Simulation summary

## AlZnCoRh (F-43m, No. 216), (110) face, film 8.2 angstroms in thickness
r²SCAN results
N(E) within ~0.2 eV of E_F: 0.411 states/eV per atom
largest local magnetic moment (spin contribution): 1.658 μ_B

## Al4Ga3PAs6 (Cm, No. 8), cadmium atom occupying a gallium lattice site (next to 2 As and 2 P), sublattice concentration 1/6
HSE06 results
theoretical largest energy gap near the Fermi level: 1.919 eV
theoretical electronic gap between occupied and empty levels: 0.000 eV

## CsRbTe3 (Cc), neutral Te vacancy (site 3 of 3), 30-atom cell, from the pure elements
PBEsol results
formation energy E_f: 0.56 eV

## In2Cu2Se3S (C2, No. 5)
PBE0-1/3 results
V/N: 23.8 A^3/atom

## Al3Pd5 (Pbam, No. 55), nickel atom occupying an aluminum lattice site (8-fold site), sublattice concentration 1/12
vdW-DF3-opt1 results
N(E) within ~0.4 eV of E_F: 0.294 states/eV per atom

## Cu2K3F7 (I4/mmm, No. 139)
PBEsol+DMFT results
largest paramagnetic-state d-shell local moment at long times: 0.957 μ_B
largest instantaneous d-shell magnetic moment: 0.979 μ_B

## ScYB4 (P6/mmm, No. 191), calcium atom occupying an yttrium lattice site, sublattice concentration 1/9
r2SCAN+rVV10 results
N(E) within ~0.4 eV of E_F: 0.280 states/eV per atom

## AgScF4 (P21/c, No. 14)
r²SCAN results
V/N: 14.3 A^3/atom

## SrPd2Sb2 (P4/nmm), (100) surface, 11.6 Å film
PBEsol results
N(E) within ~0.2 eV of E_F: 0.490 states/eV per atom

## Ni4Au2Sn7, (001) film, about 8 Å thick (on the ordered crystal's own axes), with Si for the outermost Sn
PBEsol results
work function: 4.78 eV

## Cd2OS (Cmc21, No. 36), (110) face, film 7.0 angstroms in thickness
HSE06 results
remark: doubtful: the cells may differ in a second way, such as a distortion that only some of them made, so their differences needn't come from the stated change
valence band maximum below the vacuum level: 6.60 eV

## FeLaBa2O6 (Fm-3m, No. 225), neutral oxygen interstitial, 30 atoms per supercell
r²SCAN results
remark: not the ground state
net spin magnetic moment per cell: 9 μ_B
largest local magnetic moment (spin contribution): 2.546 μ_B